Q: What does GGA-PBEsol give for the (0 1 0) surface of orthorhombic Th$_2$SiGe (space group Pmc2$_1$) (film thickness 17.6 Å)?
A: The density of states within about 0.2 eV of the Fermi energy is 0.794 states/eV per atom.